{"formula": "anion dissociation (PS2⁻ → PS⁻ + S, gas phase)", "xc": "ωB97M-V//ωB97X-D3(BJ)", "remark": "not checked against measurements", "dissociation energy D_0 [eV]": 4.77}
{"formula": "the reaction IrF* → Ir* + F* on Ir(111)", "xc": "RPBE//rev-vdW-DF2", "remark": "the top lies below the separated reactants or products", "activation energy from the adsorbed reactant [eV]": 1.50}
{"formula": "Si(100)-p(2×2) with tilted dimers and no adsorbates", "case": "reaction HfCl3* → HfCl2* + Cl* (further dissociation; following HfCl4 → HfCl3* + Cl*; the grafted Hf is bonded to two Si of the surface), slab model with a 1.18 nm² lateral cell", "xc": "RPBE//r2SCAN+rVV10", "remark": "not checked against measurements", "energy change of the reaction [eV]": -0.13, "best-site reaction energy to the product, among the sites sampled [eV]": -0.33}
{"formula": "gas-phase reaction ZrF2Cl2 → ZrF2Cl + Cl", "xc": "a collision-limit estimate on ωB97M-V//PBE0-D3(BJ)", "remark": "not checked against measurements", "log10 of the upper-bound first-order rate constant (s⁻¹) in the high-pressure limit at 200 °C": -36.7, "log10 of the upper-bound first-order rate constant (s⁻¹) in the high-pressure limit at 300 °C": -27.4, "log10 of the upper-bound first-order rate constant (s⁻¹) in the high-pressure limit at 400 °C": -20.8}
{"formula": "beta-N4Si3", "case": "carbon at the nitrogen position, ground-state configuration in each charge state", "xc": "r2SCAN", "remark": "not checked against measurements", "lowest eigenvalue of the elastic dipole tensor in charge state -1, with the Fermi level at the VBM (positive for lattice expansion) [eV]": 0.7, "intermediate principal double-force moment of the defect (elastic dipole, positive = expansive), charge -1, Fermi level at the top of the valence band [eV]": 8.4, "largest elastic dipole eigenvalue at charge -1, Fermi energy at the valence-band maximum (positive if the lattice expands) [eV]": 8.9}
{"formula": "hydroxylated m-HfO2(-111) slab with 2.3 singly coordinated and 2.3 bridge-bonded OH groups per nm² of surface", "case": "Br atom (in Br2Hf; bonded to Hf) of the adsorbed product of the step O-H* + O-HfBr3* → (O)2HfBr2* + HBr (earlier: HfBr4 binds at O-H and loses Br as HBr), at a coverage of 0.76/nm²", "xc": "r2SCAN ΔSCF on r2SCAN+rVV10 geometries", "remark": "not checked against measurements; the product may have lower forms", "Br 3d5/2 BE shift (reference: Br attached to Hf in HfBr4 vapor) [eV]": -2.30, "initial-state term of ΔEB(Br 3d5/2) relative to Br attached to Hf in HfBr4 gas [eV]": -1.49, "Br 3d5/2 BE shift due to final-state effects, referenced to Br bound to Hf in HfBr4 vapor [eV]": -0.81}
{"formula": "decomposition of surface-bound CCHCHCO to surface-bound CCHCHC and oxygen adatom on Rh(111)", "xc": "rev-vdW-DF2", "C-O bond length in the transition state (breaking bond) [Å]": 1.89, "absolute value of the transition-state imaginary frequency, frozen slab [cm-1]": 489, "total net Bader charge of the adsorbed species in the TS geometry [e]": -1.01, "zero-point energy correction to the forward activation energy [eV]": -0.07}
{"formula": "free-standing (110) film of 10 cation layers cut from zinc blende (F-43m) AlN", "case": "Miller indices referred to a 4.4 × 4.4 × 4.4 Å cell, 2×2 surface cell, 3 HF adsorbed per 54 Å² cell on each surface", "xc": "r2SCAN+rVV10", "remark": "not checked against measurements", "average Bader charge on the cations of cation plane 1, counting inwards from the surface (mean of the two sides) [e]": 2.42, "average Bader charge on the cations of cation plane 2, counting inwards from the surface (mean of the two sides) [e]": 2.41, "average Bader charge on the cations of cation plane 3, counting inwards from the surface (mean of the two sides) [e]": 2.41, "average Bader charge on the cations of cation plane 4, counting inwards from the surface (mean of the two sides) [e]": 2.41, "average Bader charge on the cations of cation plane 5, counting inwards from the surface (mean of the two sides) [e]": 2.41}
{"formula": "regular Si-Si bond with added NH near the interface of nitrided SiO2 on Si(001)", "case": "at a depth of 1.2 Å in the Si from interface 1", "xc": "HSE06", "remark": "one site in one model; one charge is only metastable; a lower structure may be missing; this method missed its lab check", "defect level (0/-1) above EV of silicon [eV]": 3.57, "defect level (0/-2) above EV of silicon [eV]": 2.27}
{"formula": "a free-standing (101) film of 8 cation layers cut from polar orthorhombic (Pca21) ZrO2", "case": "polar axis c, with 3 × (O added as a peroxide) on each face per 37 Å² cell", "xc": "r2SCAN+rVV10", "remark": "not checked against measurements; rough", "ΔE(S→T) [eV]": 3.4}
{"formula": "amorphous In2O3 (a-In2O3)", "case": "O atom (bonded to 4 In; to 3 In without the defect; 3.79 Å from the defect) at interstitial H (charge -1; as a hydroxyl; nearest metals In at 2.6 Å, In at 2.7 Å, In at 2.8 Å, In at 2.9 Å and In at 2.9 Å)", "xc": "LAK on r2SCAN geometries", "remark": "such values missed their lab check; a learned potential made the glass; it may ionize in a larger cell; metals trap two of the electrons, and in HSE06 such forms are almost never as stable as charge +1; includes a lasting rearrangement of the glass", "nuclear quadrupole coupling constant C_Q of ¹⁷O [MHz]": -1.44}
{"formula": "gaseous CoF2(NH2)⁺", "case": "cation of: amidodifluorocobalt", "xc": "ωB97M-V//ωB97X-D3(BJ)", "remark": "a ground state's spin is unsure", "lowest-energy spin multiplicity": 6}
{"formula": "polar orthorhombic HfO2 (space group 29) with cation-site Mn at 3.12% and compensating O vacancies on 1.56% of the O sublattice", "case": "zero pressure, one Hf31MnO63 SQS", "xc": "PBEsol", "orientationally averaged static dielectric constant, clamped cell": 22.2, "clamped static relative permittivity along a (long axis)": 19.8, "ε22^S (static)": 24.0, "κ along the polar axis c (static, fixed strain)": 22.8}
{"formula": "Mg_Al at the Σ5 (310)[001] STGB of CsCl-type RuAl", "case": "solute on the Al site 3.2 Å away from the interface plane, boundary area of 0.84 nm² per solute atom", "xc": "r2SCAN", "remark": "not checked against measurements", "energy of the segregated solute minus that of the solute on a substitutional site in bulk RuAl [eV]": -0.25}
{"formula": "the gas-phase dissociative electron attachment e⁻ + BH(PH3) → B(PH3) + H⁻", "xc": "CCSD(T)//ωB97X-D3(BJ)", "remark": "not checked against measurements; a ground state's spin is unsure", "thermodynamic threshold energy at 0 K [eV]": 3.07}
{"formula": "decomposition of surface-bound CHCO to surface-bound CHC and oxygen adatom on W(110)", "xc": "optB88-vdW//rev-vdW-DF2", "remark": "not checked against measurements", "ΔEr (each adsorbed species calculated separately) [eV]": -2.06}
{"formula": "α-cristobalite SiO2(101) with 4.9 single silanols per nm²", "case": "band of the antisymmetric Si-Cl stretch of Cl bonded to Si (mixed with the skeletal bend at Si bonded to three Cl and O; 2 modes per cell) at the reacting site after the step Hf-O-H* + SiCl4 → Hf-O-SiCl3* + HCl (earlier: HfCl4 binds at O-H and loses Cl as HCl, then H2O replaces the grafted group's Cl with OH, releasing HCl (three times)), 1.6 nm² cell", "xc": "rev-vdW-DF2", "remark": "such values missed their lab check in r2SCAN+rVV10; the product may have lower forms", "intensity-weighted mean harmonic frequency [cm-1]": 579}
{"formula": "AlMeCl2 adsorbed on bare CoSi2(111), ending in a Si-Co-Si trilayer", "case": "molecular adsorbate, areal density 0.91 nm⁻²", "xc": "rev-vdW-DF2", "remark": "at best metastable, as a reacted form is lower in r2SCAN+rVV10", "shortest bond from adsorbate Al to surface Co [Å]": 2.42}
{"formula": "isolated Au adatom on H-covered Ru(0001) (1 ML H, fcc sites)", "case": "prior to any reaction with the substrate", "xc": "r2SCAN+rVV10", "remark": "this method missed its lab check; rests on an intact structure that is metastable against reacting with the surface", "adatom binding energy Eb, free-atom reference (positive = bound) [eV]": 2.22}
{"formula": "bare (110)-oriented molybdenum surface", "case": "ordered monolayer of the carboxylic acid C12H24O3 (R-COOH → RCOO* + ½ H2, R = 11-hydroxyundecyl), 4.77 molecules/nm², 1 per cell", "xc": "optB88-vdW on rev-vdW-DF2 geometries", "remark": "this kind of calculation missed its lab check; such changes were mostly too negative; noisy by about 0.05 eV; a carboxylate has bent over, and binds through its carbon too", "work function shift ΔΦ on coating [eV]": -0.64}
{"formula": "GaInO4Zn", "sg": "P2/m, No. 10", "case": "silver at the gallium position, Ga and Zn ordered in rows, charge +1, spin 1/2, about Cs symmetry, nucleus: Ga with 5 O at 1.89 to 2.14 Å, 2.14 Å from the atom with the most spin", "xc": "DD-PBE0 on HSE06 geometries", "remark": "the isotropic part lacks core polarization", "isotropic hf interaction constant a of ⁶⁹Ga [MHz]": -45.5, "anisotropic part (A∥ − a_iso)/2 of the ⁶⁹Ga hyperfine interaction [MHz]": -0.38}
{"formula": "rocksalt-structured GaN with 25% of its cation sites taken by Zn and 25% by Si", "case": "zero pressure, one Ga24Zn12Si12N48 SQS", "xc": "LDA", "remark": "the same calculation in r2SCAN+rVV10 missed its lab check", "energy difference from the wurtzite phase, E − E_wurtzite [meV per formula unit]": 752.8}
{"formula": "nitrided Ge(001)/GeO2 stack", "case": "Ge atom (bonded to 2 O at 1.78 Å and 2 Ge at 2.42 to 2.46 Å; 1.0 Å into the Ge from the interface) in a stack", "xc": "r2SCAN ΔSCF on HSE06 geometries", "remark": "atoms' shifts narrowly missed their lab check; one small model of the interface", "Ge 2p binding energy shift relative to the average inside the Ge layer [eV]": 0.93}
{"formula": "reaction Ti(N(CH3)2)2* → Ti(CH3NCH2)(N(CH3)2)* + H* on Si-terminated TiSi(210) (axes b < c < a)", "xc": "RPBE//rev-vdW-DF2", "remark": "this method puts whole depositions too far uphill", "ΔEr (each adsorbed species calculated separately) [eV]": 0.21}
{"formula": "V_O + 2 H near the amorphous SiO2/amorphous InGaZnO4 interface, model 2", "case": "distance from interface 1 into the amorphous InGaZnO4: 2.3 Å", "xc": "HSE06", "remark": "one site in one model; shallow levels aren't counted; the passivant doesn't stay bonded at the defect; the defect moves or rebonds away from this site; its depth differs with its charge", "charge state stable throughout the band gap of amorphous InGaZnO4 [e]": 4}
{"formula": "gaseous Ti(OH)3", "case": "name: trihydroxotitanium", "xc": "ωB97M-V without VV10//ωB97X-D3(BJ)", "remark": "not checked against measurements", "isotropic static electronic polarizability [Å3]": 7.26}
{"formula": "the gas-phase reaction Ga(SMe)3 → Ga(SMe)2 + SMe", "xc": "a collision-limit estimate on r2SCAN-D4//PBE0-D3(BJ)", "remark": "not checked against measurements", "log10 of the upper-bound first-order rate constant (s⁻¹) in the high-pressure limit at 200 °C": -15.0, "log10 of the upper-bound first-order rate constant (s⁻¹) in the high-pressure limit at 300 °C": -9.0, "log10 of the upper-bound first-order rate constant (s⁻¹) in the high-pressure limit at 400 °C": -4.7}
{"formula": "ordered In0.75Al0.25As", "sg": "P-43m, No. 215", "case": "titanium at the aluminum position, alloy with ordered site occupancies", "xc": "HSE06", "dNN(Ti–As) at q = +1 [Å]": 2.48, "displacement of Ti from the lattice site in charge state +1 [Å]": 0.01, "dNN(Ti–As) at q = 0 [Å]": 2.54, "displacement of Ti from the lattice site in charge state 0 [Å]": 0.01}
{"formula": "wet-etch step in which aqueous H2O2 breaks the Ge-O bond of the GeO2 cluster model Ge(OH)F2-OGe(OH)3 while keeping its own O-O bond", "case": "microsolvated by 3 extra waters, 1 mol/L etchant, associative route", "xc": "PBE0-D3(BJ)/SMD//B3LYP-D4", "remark": "this method missed its lab check", "Gibbs free energy of the reactant complex relative to the separated reactants at 25 °C [kJ mol⁻¹]": 5.7, "Gibbs free energy change at 25 °C from the separated reactants to transition state 1 (Ge-O bond-forming step) [kJ mol⁻¹]": 22.5, "ΔG for forming the first intermediate, an adduct, from the separate reactants at 25 °C [kJ mol⁻¹]": -2.4, "Gibbs free energy change ΔG on going from the separated reactants to the second TS (Ge–O bond formation) at 25 °C [kJ mol⁻¹]": 28.8, "free energy of intermediate 2 (an adduct) with respect to the isolated reactants at 25 °C [kJ mol⁻¹]": 17.1, "Gibbs energy ΔG of transition state 3 (hydrogen transfer step) with respect to infinitely separated reactants at 25 °C [kJ mol⁻¹]": 23.0}
{"formula": "neutral Zn atom interacting with a neutral As atom in vacuum", "case": "lowest electronic state found, relative to the separated-atom limit", "xc": "scalar-relativistic ωB97M-V", "remark": "not checked against measurements", "interaction potential at an internuclear distance of 0.25 Å [eV]": 10094.6, "interaction potential at an internuclear distance of 0.3 Å [eV]": 6663.9, "interaction potential at an internuclear distance of 0.35 Å [eV]": 4402.1, "interaction potential at an internuclear distance of 0.4 Å [eV]": 3006.3, "interaction potential at an internuclear distance of 0.45 Å [eV]": 2140.9, "interaction potential at an internuclear distance of 0.5 Å [eV]": 1567.0}
{"formula": "intermediate in the aqueous cleavage of the Ge-O bond of Ge(GeH3)3-OH (a cluster model of germanium) by F⁻", "case": "3 further explicit waters, etchant at 1 mol/L, associative path; at this point: adduct", "xc": "ωB97M-V/SMD//B3LYP-D4", "Ge-O WBO (bond to leaving group)": 0.52, "IAO atomic charge at the Ge centre [e]": 0.47, "IAO charge on the leaving O [e]": -0.84, "Wiberg index of the Ge–F bond just formed": 0.21}
{"formula": "O vacancy defect near the interface of an amorphous Al2O3 film with a β-Ga2O3(-201) substrate", "case": "2.6 Å from interface 2 in a-Al2O3, coordinated by 3 Al", "xc": "HSE06", "remark": "one site in one model; one charge is only metastable; includes a wider rearrangement of the stack; not converged with the cell's size; a lower structure may be missing; this method missed its lab check", "charge transition level (CTL) +2/+1 with the β-Ga2O3 VBM set to zero [eV]": 4.40, "transition level below conduction band of β-Ga2O3 (+2/+1) [eV]": -0.21, "thermodynamic transition level ε(+2/+1) relative to the valence band maximum of amorphous Al2O3 [eV]": 3.69, "(+2/+1) charge transition level below the CBM of amorphous Al2O3 [eV]": 1.75}